First-principles data

When B at the Σ3 (111)[1-10] symmetric tilt grain boundary in bcc W (1.44 solute atoms per nm²) is calculated with r²SCAN (remark: this method missed its lab check), the most negative segregation energy among the sites, from the most stable site in bulk W (negative = attractive) is -3.57 eV.